First-principles data

Crystal; Symmetry; System; observed; Method; Computed band gap [eV]
trigonal tin dioxide; P3221, trigonal; -; SnO2 (P42/mnm): band gap = 3.7 eV (n-type); PBE+D3; 1.9
trigonal Ni2In3; P-3m1, trigonal; (10-10) facet, 11.3 Å thick film; -; PBE; 0.0
HfSnS3Se; -; sheet; -; SCAN; 0.3
trigonal ordered Hg0.5Zn0.5S0.5Se0.5; P3m1, trigonal; (11-20) facet, 6.0 Å thick film; -; PBE; 1.7